DFT results

Compound  Symmetry  Case  Theory  Result
AuCu2Zn  Pmmm, No. 47  (110) face, 8.7 Å thick film  DFT-r2SCAN  mean distance to the nearest neighbour 2.598 Å; distance between the film's outermost nuclei 6.857 Å; shortest distance between two atoms 2.565 Å
ZrCoSi  Pnma, No. 62  (100) face, 16.0 Å thick film  DFT-r2SCAN  mean distance to the nearest neighbour 2.412 Å; distance between the film's outermost nuclei 15.55 Å; shortest distance between two atoms 2.186 Å
SrPdSb  P-6m2, No. 187  (11-20) face, 11.3 Å thick film  DFT-r2SCAN  mean distance to the nearest neighbour 2.829 Å; distance between the film's outermost nuclei 9.457 Å; shortest distance between two atoms 2.559 Å
CdZn4Se4Te  I-4m2, No. 119  (100) face, 6.2 Å thick film  DFT-r2SCAN  mean distance to the nearest neighbour 2.460 Å; distance between the film's outermost nuclei 4.665 Å; shortest distance between two atoms 2.409 Å
Ta3Mo  -  thin (001)-oriented layer, ~11 Å thick ({332} of the parent cubic lattice), outermost Ta replaced by Nb  DFT-PBEsol  mean distance to the nearest neighbour 2.671 Å; height between the outermost atoms 9.830 Å; distance from a replaced site to the nearest atom of the rest of the film 2.585 Å
YScCTe  P6_3mc, No. 186  (11-20) face, 3.7 Å thick film  DFT-r2SCAN  mean distance to the nearest neighbour 2.376 Å; distance between the film's outermost nuclei 2.999 Å; shortest distance between two atoms 2.122 Å
CoIn2  I4/mcm, No. 140  (101) face, 4.2 Å thick film  DFT-PBEsol  mean distance to the nearest neighbour 2.487 Å; distance between the film's outermost nuclei 2.448 Å; shortest distance between two atoms 2.242 Å
CaMgGa2Al  I-4m2, No. 119  (100) face, 8.5 Å thick film  DFT-r2SCAN  mean distance to the nearest neighbour 2.690 Å; distance between the film's outermost nuclei 7.013 Å; shortest distance between two atoms 2.453 Å
HfNiAuAl  P-3m1, No. 164  (10-10) face, 3.7 Å thick film  DFT-r2SCAN  mean distance to the nearest neighbour 2.499 Å; distance between the film's outermost nuclei 2.928 Å; shortest distance between two atoms 2.366 Å
Ca3Mg4Y2  -  thin (0001)-oriented layer, ≈10-Å-thick layer with the outermost Ca substituted by Na, indices in the ordered crystal's lattice basis  DFT-PBEsol  mean distance to the nearest neighbour 3.223 Å; height between the outermost atoms 9.061 Å; distance from a replaced site to the nearest atom of the rest of the film 3.251 Å
marcasite-type OsTe2  -  (100) face, 10.5 Å thick film  DFT-r2SCAN  mean distance to the nearest neighbour 2.579 Å; distance between the film's outermost nuclei 10.33 Å; shortest distance between two atoms 2.511 Å
Sc2VC2  C2/c, No. 15  (010) face, 4.8 Å thick film  DFT-r2SCAN  mean distance to the nearest neighbour 2.055 Å; distance between the film's outermost nuclei 4.468 Å; shortest distance between two atoms 1.944 Å
HfTa4C5  I4/m, No. 87  (001) face, 4.5 Å thick film  DFT-r2SCAN  mean distance to the nearest neighbour 2.156 Å; distance between the film's outermost nuclei 2.301 Å; shortest distance between two atoms 2.132 Å
LiCrSe2  R-3m, No. 166  (11-20) face, 3.7 Å thick film  DFT-r2SCAN  mean distance to the nearest neighbour 2.435 Å; distance between the film's outermost nuclei 2.302 Å; shortest distance between two atoms 2.399 Å
BiMnSe3  P2_1/m, No. 11  (010) face, 5.5 Å thick film  DFT-PBEsol  mean distance to the nearest neighbour 2.494 Å; distance between the film's outermost nuclei 3.942 Å; shortest distance between two atoms 2.309 Å
ScInAl2N4  P3m1, No. 156  (11-20) face, 5.0 Å thick film  DFT-r2SCAN  mean distance to the nearest neighbour 1.893 Å; distance between the film's outermost nuclei 3.623 Å; shortest distance between two atoms 1.789 Å
MoNiSi  Pnma, No. 62  (100) face, 11.9 Å thick film  DFT-r2SCAN  mean distance to the nearest neighbour 2.349 Å; distance between the film's outermost nuclei 11.60 Å; shortest distance between two atoms 2.194 Å
Ca2RhZn3  P6_3/mmc, No. 194  (10-10) face, 9.2 Å thick film  DFT-r2SCAN  mean distance to the nearest neighbour 2.741 Å; distance between the film's outermost nuclei 7.950 Å; shortest distance between two atoms 2.515 Å
ScCu2Al  Fm-3m  (110) surface, 6.5 Å film  DFT-r2SCAN  mean distance to the nearest neighbour 2.605 Å; distance between the film's outermost nuclei 4.629 Å; shortest distance between two atoms 2.576 Å
NpPd2Ge2  I4/mmm, No. 139  (100) face, 6.2 Å thick film  DFT-PBEsol  mean distance to the nearest neighbour 2.561 Å; distance between the film's outermost nuclei 4.463 Å; shortest distance between two atoms 2.417 Å
rutile-type RuO2  -  (100) face, 4.5 Å thick film  DFT-PBEsol  mean distance to the nearest neighbour 1.888 Å; distance between the film's outermost nuclei 3.958 Å; shortest distance between two atoms 1.885 Å
Ta8Nb5  P-1, No. 2  (100) face, 10.5 Å thick film  DFT-r2SCAN  mean distance to the nearest neighbour 2.728 Å; distance between the film's outermost nuclei 9.522 Å; shortest distance between two atoms 2.568 Å
Mg2Cd3SeTe4  R3m, No. 160  (11-20) face, 9.0 Å thick film  DFT-HSE06  mean distance to the nearest neighbour 2.705 Å; distance between the film's outermost nuclei 7.497 Å; shortest distance between two atoms 2.504 Å
lacunar spinel V4GaSe8  F-43m  (001) surface, 5.0 Å film  DFT-r2SCAN  mean distance to the nearest neighbour 2.417 Å; distance between the film's outermost nuclei 2.987 Å; shortest distance between two atoms 2.388 Å